At the r2SCAN level, the thallium neodymium telluride TlNd3Te2 (space group No. 12) shows a mass per unit volume of 7.58 g/cm³, a formation energy ΔE_cp relative to the most competing phases of 5 meV per atom and a total density of states (TDOS) at E_F of 0.25 per eV per atom.
At the r2SCAN level, Ga3O3N (space group Imm2) shows a mass per unit volume of 6.24 g/cm³, a formation energy ΔE_cp relative to the most competing phases of 82 meV per atom and a cohesive energy per atom of 4.68 eV per atom.
According to r2SCAN, Cr3C2 (space group Pnma) (no spin) has a mass per unit volume of 6.93 g/cm³, a cohesive energy per atom of 5.10 eV per atom and a total density of states (TDOS) at E_F of 0.654 per eV per atom. When Cr3C2 (orthorhombic, Pnma) is measured, the density is 6.68 g/cm³ (X-ray density) and the cohesive energy is 5.67 eV per atom (atomization energy from thermochemical data at 298 K).
According to r²SCAN+rVV10, AgTe (space group Pnma) has a mass per unit volume of 7.55 g/cm³, a formation energy ΔE_cp relative to the most competing phases of 8 meV per atom and a cohesive energy per atom of 2.89 eV per atom. In experiments on it, the density is 7.51 g/cm³ (empressite, 298 K).
At the r2SCAN level, the lanthanum indium germanide La3In4Ge (space group No. 140) shows a mass per unit volume of 6.87 g/cm³, a formation energy ΔE_cp relative to the most competing phases of 10 meV per atom, a cohesive energy per atom of 3.89 eV per atom and a total density of states (TDOS) at E_F of 0.72 per eV per atom.
At the r2SCAN level, ordered Ge0.75Si0.25O2 (space group No. 154) shows a mass per unit volume of 3.88 g/cm³, a formation energy ΔE_cp relative to the most competing phases of 51 meV per atom and a cohesive energy per atom of 5.32 eV per atom.
At the r2SCAN level, V36C23P (space group Pmm2) (no spin) shows a mass per unit volume of 6.03 g/cm³, a cohesive energy per atom of 6.38 eV per atom and a total density of states (TDOS) at E_F of 0.449 per eV per atom.
According to r²SCAN+rVV10, ZnAl2S4 (space group Fd-3m) has a mass per unit volume of 3.30 g/cm³, a formation energy ΔE_cp relative to the most competing phases of -40 meV per atom and a cohesive energy per atom of 4.28 eV per atom. In the lab, it shows a density of 3.306 g/cm³ (spinel, X-ray density).
According to r²SCAN+rVV10, Se4SiZn2 (space group No. 82) has a mass per unit volume of 4.93 g/cm³, a formation energy ΔE_cp relative to the most competing phases of 13 meV per atom and a cohesive energy per atom of 3.39 eV per atom.
At the r2SCAN level, the lead tungsten oxide Pb2WO5 (space group No. 12) shows a mass per unit volume of 7.98 g/cm³, a formation energy ΔE_cp relative to the most competing phases of 5 meV per atom and a cohesive energy per atom of 5.35 eV per atom.
According to r2SCAN, the ruthenium selenide RuSe2 (space group No. 205) has a mass per unit volume of 8.08 g/cm³, a formation energy ΔE_cp relative to the most competing phases of -186 meV per atom and a cohesive energy per atom of 4.31 eV per atom. In experiments on RuSe2 (Pa-3), the density is 8.25 g/cm³ (pyrite) and the cohesive energy is 4.59 eV per atom (heats of formation).
According to r2SCAN, MgZn2Te3 (space group Cc) has a mass per unit volume of 4.92 g/cm³, a formation energy ΔE_cp relative to the most competing phases of 13 meV per atom and a cohesive energy per atom of 2.63 eV per atom.
According to PBEsol, C2N4Ti9 (space group No. 165) has a mass per unit volume of 5.07 g/cm³, a formation energy ΔE_cp relative to the most competing phases of 89 meV per atom and a total density of states (TDOS) at E_F of 0.68 per eV per atom.
At the r2SCAN level, the zirconium copper tin hydride Zr3Cu3Sn3H2 (space group No. 189) shows a mass per unit volume of 8.01 g/cm³, a formation energy ΔE_cp relative to the most competing phases of 58 meV per atom, a cohesive energy per atom of 4.27 eV per atom and a total density of states (TDOS) at E_F of 0.33 per eV per atom.
According to r²SCAN+rVV10, the calcium zinc oxide Ca3ZnO4 (space group No. 123) has a mass per unit volume of 4.08 g/cm³, a formation energy ΔE_cp relative to the most competing phases of 77 meV per atom and a cohesive energy per atom of 5.26 eV per atom.
At the r2SCAN level, N40Si29Ti (space group No. 6) shows a mass per unit volume of 3.21 g/cm³, a formation energy ΔE_cp relative to the most competing phases of 15 meV per atom and a cohesive energy per atom of 6.02 eV per atom.
At the r²SCAN+rVV10 level, the silver cadmium aluminum telluride Ag2CdAlTe4 (space group No. 121) (NM calculation) shows a mass per unit volume of 5.73 g/cm³, a cohesive energy per atom of 2.95 eV per atom and a total density of states (TDOS) at E_F of 0.561 per eV per atom.
At the r2SCAN level, the aluminum iridium oxide Al2IrO6 (space group No. 136) shows a mass per unit volume of 6.67 g/cm³, a formation energy ΔE_cp relative to the most competing phases of 42 meV per atom, a cohesive energy per atom of 5.62 eV per atom and a total density of states (TDOS) at E_F of 0.13 per eV per atom.
At the r²SCAN+rVV10 level, intermetallic Mn3Co4Al (space group No. 139) shows a mass per unit volume of 7.86 g/cm³, a formation energy ΔE_cp relative to the most competing phases of 38 meV per atom, a cohesive energy per atom of 4.50 eV per atom and a total density of states (TDOS) at E_F of 0.50 per eV per atom.
At the HSEsol level, the lead cadmium tin telluride Pb7CdSn24Te32 (space group No. 160) shows a mass per unit volume of 7.00 g/cm³ and a formation energy ΔE_cp relative to the most competing phases of 8 meV per atom.
According to r2SCAN, the potassium praseodymium molybdenum oxide KPrMo2O8 (space group No. 15) has a mass per unit volume of 4.84 g/cm³ and a formation energy ΔE_cp relative to the most competing phases of -18 meV per atom.
According to r2SCAN, intermetallic TiZn2Al (space group No. 123) has a mass per unit volume of 5.79 g/cm³, a formation energy ΔE_cp relative to the most competing phases of -13 meV per atom, a cohesive energy per atom of 3.16 eV per atom and a total density of states (TDOS) at E_F of 0.35 per eV per atom.
At the r2SCAN level, the titanium iron antimonide Ti4FeSb2 (space group No. 140) shows a mass per unit volume of 6.26 g/cm³, a formation energy ΔE_cp relative to the most competing phases of 33 meV per atom, a cohesive energy per atom of 4.53 eV per atom and a total density of states (TDOS) at E_F of 0.56 per eV per atom.
According to r2SCAN, rock-salt GeS (space group Fm-3m) has a mass per unit volume of 4.43 g/cm³, a cohesive energy per atom of 3.54 eV per atom and a total density of states (TDOS) at E_F of 0.003 per eV per atom. Measurements on GeS (Pnma) find a cohesive energy of 715 kJ/mol, or 3.71 eV per atom (heats of formation). Measurements on GeS (amorphous) find a density of 3.31 g/cm³ (red-brown form, specific gravity).
At the r²SCANh level, Ag3Ge4InLa12S28 (space group No. 143) (NM calculation) shows a mass per unit volume of 4.85 g/cm³.
According to r²SCAN+rVV10, Cu3Ga3Se2Te4 (space group No. 5) has a mass per unit volume of 5.89 g/cm³, a formation energy ΔE_cp relative to the most competing phases of 17 meV per atom and a cohesive energy per atom of 3.44 eV per atom.
At the r²SCAN+rVV10 level, As4CCd2Si (space group No. 82) shows a mass per unit volume of 5.61 g/cm³, a formation energy ΔE_cp relative to the most competing phases of 366 meV per atom and a cohesive energy per atom of 3.24 eV per atom.
At the r2SCAN level, intermetallic Zr2Ti3Os (space group No. 166) shows a mass per unit volume of 7.81 g/cm³, a formation energy ΔE_cp relative to the most competing phases of -5 meV per atom, a cohesive energy per atom of 5.89 eV per atom and a total density of states (TDOS) at E_F of 1.07 per eV per atom.
According to r2SCAN, intermetallic NbMo2Re (space group No. 71) has a mass per unit volume of 12.27 g/cm³, a formation energy ΔE_cp relative to the most competing phases of 52 meV per atom, a cohesive energy per atom of 6.44 eV per atom and a total density of states (TDOS) at E_F of 0.51 per eV per atom.
At the r2SCAN level, the strontium copper silicide Sr2CuSi (space group No. 160) shows a mass per unit volume of 3.49 g/cm³, a formation energy ΔE_cp relative to the most competing phases of 4 meV per atom, a cohesive energy per atom of 3.39 eV per atom and a total density of states (TDOS) at E_F of 0.70 per eV per atom.
According to r²SCAN+rVV10, wurtzite MgSe has a mass per unit volume of 3.30 g/cm³, a formation energy ΔE_cp relative to the most competing phases of 14 meV per atom and a cohesive energy per atom of 3.71 eV per atom. When MgSe (phase not stated) is measured, the density is 4.21 g/cm³ and the cohesive energy is 662 kJ/mol (heats of formation).
According to r2SCAN, Ti2Pd5Pt5 (space group C2/m) has a mass per unit volume of 14.81 g/cm³, a formation energy ΔE_cp relative to the most competing phases of 6 meV per atom, a cohesive energy per atom of 5.46 eV per atom and a total density of states (TDOS) at E_F of 0.73 per eV per atom.